Simulation summary

Ba2CdTeO6 [R-3], point defect Cd_{Ba}^×, supercell size: 30 atoms, reference: pure elements | HSE | formation energy 5.06 eV
La2IrNi4Sb3 [P-4m2], point defect Va_{La}^×, 30-atom supercell | HISS | density of states within about 0.4 eV of the Fermi level 0.592 states/eV per atom
Hf6CuAs2 [P-62m] | GGA-PBEsol (remark: without LO-TO splitting) | highest zone-center phonon frequency 228 cm-1
Hf2CoSn [P21/m] | r²SCAN | volume 19.4 Å³/atom